At the r2SCAN meta-GGA level, the tetragonal CuAgSr2O4(111) surface (P4/mmm) (O termination above Sr2AgCuO2) shows a specific surface energy of 0.87 J/m^2. At the r2SCAN meta-GGA level, the (010) surface of TiTa2O6 (P-1) (ending in Ta over Ti2O6) shows a specific surface energy of 1.34 J/m^2. At the r2SCAN meta-GGA level, the orthorhombic MnYSe3(001) surface (Pnma) (Se termination above Y) shows a specific surface energy of 0.33 J/m^2. At the r²SCAN+rVV10 level, the monoclinic SrAs2O4(40-1) surface (C2) (As termination above O, O, O, As, Sr, O and As) shows a specific surface energy of 0.31 J/m^2. According to r2SCAN meta-GGA, the marcasite-type copper diselenide(010) surface (Se termination above Cu) has a specific surface energy of 0.23 J/m^2. At the r2SCAN meta-GGA level, the (100) surface of Pr9Ga4 (I4/m) (ending in half a plane of Pr over Pr and PrGa) shows a specific surface energy of 0.94 J/m^2. At the r2SCAN meta-GGA level, the (100) surface of Ni2ZnGe (Fm-3m) (ending in half a plane of Ni over ZnGe) shows a specific surface energy of 1.76 J/m^2. At the r2SCAN meta-GGA level, the (0001) surface of RhSn4 (P3121) (ending in half a plane of Sn over Sn) shows a specific surface energy of 0.86 J/m^2.